Calculated properties

compound; symmetry; method; volume [Å³/atom]
monoclinic W₂Sn₂SSe₇; Pm, monoclinic; PBE+D3(BJ); 25